Simulation summary

hybrid DFT (HSE06) gives monoclinic Ba3(UO2)2(As2O7)(AsO4)2 (C2/c, no. 15) a computed direct band gap of 4.54 eV and a computed electronic band gap E_g with SOC included of 4.31 eV.

DFT (r2SCAN) predicts that monoclinic La2Bi4O9 (P2_1/c, no. 14) (remark: without LO-TO splitting) has a maximum zone-center phonon frequency (no LO-TO splitting) of 600 cm⁻¹.

r2SCAN, against HSE06's band edges gives a H_{i} center in monoclinic YTa3N6 (P2_1/m, no. 11) a formation energy of interstitial H⁺ with the Fermi level at the valence band maximum of -0.46 eV.

DFT (r2SCAN) predicts that orthorhombic MgIrSi(101) (Pnma, no. 62) has a work function of 3.8 eV.

DFT (r2SCAN) gives orthorhombic PbIn2S4(301) (Pnma, no. 62) an E_surf of 0.4 J m-2.

RPBE predicts that the (101) surface of Sc3AsS (Pnma) has a DFT-RPBE adsorption energy E_ads of H of -1.03 eV, a RPBE-calculated adsorption energy E_ads for OH of -2.52 eV and a RPBE adsorption energy of H relative to that of OH of 1.49 eV.

r2SCAN+rVV10 predicts that tetragonal calcium metaantimonate(100) (P4_2/mnm, no. 136) has an ionisation energy of 8.2 eV.

r2SCAN+D4 gives α-mercurous molybdate an energy cost of exfoliation per unit area (ΔE_exf) of 36.87 meV/Å^2.

hybrid DFT (HSE06) predicts that monoclinic Ba2LaNbO6 (C2/m, no. 12) has a computed direct band gap of 4.70 eV and a computed electronic band gap E_g with SOC included of 4.59 eV.

hybrid DFT (HSE06) gives tetragonal CuHg2AlTe4 (I-42m, no. 121) a computed VBM–CBM gap of 0.9 eV.

the study of a defect (r2SCAN+rVV10, against HSE06's band edges) gives a P_{i} center in trigonal Cd5TeSe4 (P3m1, no. 156) a defect formation energy (DFE) with E_F at the center of the band gap, under defect-favoring growth conditions of 2.36 eV and a ΔE_f of the interstitial (E_F at mid-gap, μ of the pure element) of 2.36 eV.

r2SCAN+U predicts that tetragonal vanadyl arsenate (P4/n, no. 85) has a density of 3.97 g cm⁻³ and an energy relative to the most stable decomposition products of 11 meV/atom.